First-principles data

Within r2SCAN meta-GGA, orthorhombic Ti<sub>3</sub>ZnN [Cmcm, no. 63] is found to have a volume-normalized absorption cross section of a small nanosphere in water (400–700 nm) of 16 μm²/μm³ and a volume-normalized absorption cross section of a small nanosphere in water (700–1350 nm) of 4.7 μm²/μm³.